RhNb (P4/mmm), Pt-for-Rh substitution, 1 in every 16 substituted / HSE06 / substitution energy: -0.6 eV
La3Ag2Al4, (001) film, about 8 Å thick (on the ordered crystal's own axes), with In for the outermost Al / PBEsol / density of states within about 0.2 eV of the Fermi level: 0.574 states/eV per atom
perovskite CaCsH3 (Pm-3m), neutral interstitial Li, 40-atom supercell, referenced to the pure elements / AM05 (remark: doubtful: it includes the strain energy of another functional's geometry) / formation energy: 1.1 eV
LaCoC2 (Cc) / r2SCAN+rVV10 / volume: 13 Å³/atom
Co4IrRu2 (R3m), (11-20) face, 6.5-Å-thick slab / r²SCAN / magnetic moment: 1.4 μB/atom
Sc6GeAs2Te3 (P-1) / SCAN+rVV10 / density of states within about 0.4 eV of the Fermi level: 0.374 states/eV per atom
NiRhCaSi2 (I-4m2), (100) face, 5.9-Å-thick slab / LDA / work function: 4.3 eV
BiAg3Te4 (Pmn21) / PET-MAD-S 1.6 (machine-learned potential) (remark: without LO-TO splitting) / highest zone-center phonon: 140 cm-1
FeV3 (Pm-3n), Co-for-Fe substitution, 1 in every 8 substituted / PET-OMat-S (machine-learned potential) / substitution energy: -0.1 eV
Cu2ScLuO2Se2 (P4mm), Ca-for-Lu substitution, 1 in every 4 substituted / r²SCAN / lattice constant a: 3.768 Å / lattice constant c: 8.778 Å / mean distance from the doped site to its 4 nearest neighbours: 2.312 Å / change in volume per atom: 2.003 %
Ag2YBa (P4/mmm), (110) face, 8.0-Å-thick slab / PBEsol / density of states within about 0.2 eV of the Fermi level: 1.033 states/eV per atom
TiPo (P63/mmc), (10-10) surface, 9.7 Å film / r²SCAN / surface energy: 0.5 J/m2
PbGeTeO6 (P312), (11-20) face, 5.1-Å-thick slab / HISS+SOC / electron affinity: 3.1 eV
MgPd7As2Te2 (I4/mmm), Se substituting for Te, 1 in 4 / HSE06 (remark: doubtful: it includes the strain energy of another functional's geometry) / substitution energy: 0.4 eV
ZrTiCrN3 (I4mm), (110) face, 8.7-Å-thick slab / PBEsol / work function: 3.0 eV
CoCrTi2 (P4/mmm), (110) face, 4.2-Å-thick slab / r²SCAN / work function: 4.0 eV
FeCaPN (P4/nmm), Zr-for-Ca substitution, 1 in every 8 substituted / PBEsol / density of states within about 0.4 eV of the Fermi level: 0.446 states/eV per atom
SnNi8As2 (P-1), (001) face, 6.0-Å-thick slab / MACE-MPA-0 (machine-learned potential) / surface energy: 1.5 J/m2
AlCu3La2 (P63/mmc), (10-10) face, 14.4-Å-thick slab / r²SCAN / work function: 2.3 eV
TiZr5N6 (C2/m), Hf-for-Zr substitution (site 1 of 3), 1 in every 15 substituted / r2SCAN+SOC (remark: doubtful: it includes the strain energy of another functional's geometry) / substitution energy: 0.1 eV
PdNi2P (Cmcm), (001) surface, 6.5 Å film / r²SCAN / density of states within about 0.2 eV of the Fermi level: 0.516 states/eV per atom
AgPt6W (P4/mmm), Mg-for-Ag substitution, 1 in every 4 substituted / r²SCAN / lattice constant a: 3.974 Å / lattice constant c: 7.797 Å / mean distance from the doped site to its 12 nearest neighbours: 2.806 Å / change in volume per atom: -0.292 %
NbTa2Sb (P42/mmc), neutral antisite Ta on the Nb sublattice, 32-atom supercell, referenced to the pure elements / vdW-DF3-opt2 (remark: doubtful: it includes the strain energy of another functional's geometry) / formation energy: 0.3 eV
Mo5Ta2Ti (I4/mmm), neutral antisite Ti on the Ta sublattice, periodic cell with 32 atoms / r²SCAN / mean outward shift of the defect site's first shell of neighbours: -0.004 Å / largest shift of a host atom: 0.015 Å
AgFeKF6 (C2) / PBEsol / elastic Debye temperature: 223.6 K
AuYO2 (R-3m), (11-20) face, 12.4-Å-thick slab / PBEsol / surface energy: 1.0 J/m2
LuY3Si4 (Cm) / r²SCAN / elastic Debye temperature: 418.1 K
ZnBr2, neutral vacancy on the Br sublattice in a sheet, periodic cell with 36 atoms / r2SCAN+D3(BJ)-ATM / theoretical widest gap near the Fermi level: 3.755 eV / theoretical gap between filled and empty levels: 0.000 eV
GaRuSr2 (R3m), neutral vacancy on the Sr sublattice (site 1 of 2), periodic cell with 28 atoms / vdW-DF-cx / density of states within about 0.4 eV of the Fermi level: 0.677 states/eV per atom
OsK2Br6 (C2/m) / mBEEF / magnetic moment: 0.2 μB/atom
Cs3K2AgSb2 (R-3m), (11-20) surface, 9.3 Å film / optPBE-vdW / ionization potential: 2.8 eV
NbTaY2O8 (P2) / PBEsol / shear modulus (Hill average): 72.55 GPa / Young's modulus (Hill average): 189.0 GPa / highest zone-centre vibration of the computed cell: 799.5 cm⁻¹ / Poisson's ratio (Hill average): 0.303 / longitudinal speed of sound in a polycrystal: 6.208 km/s / transverse speed of sound in a polycrystal: 3.303 km/s